First-principles data

When IrPt3Sn4Sr2 [#115] is calculated with r²SCAN, the interband ε2 (3 eV) is 6.5 and the interband ε2 (5 eV) is 6.3.
When NaO4Pt3 [#223] is calculated with r²SCAN, the interband ε2 (0.5 eV) is 13, the interband ε2 (0.75 eV) is 6.0, the interband ε2 (1 eV) is 6.8, the interband ε2 (1.25 eV) is 6.9, the interband ε2 (1.5 eV) is 9.8 and the interband ε2 (2 eV) is 6.4.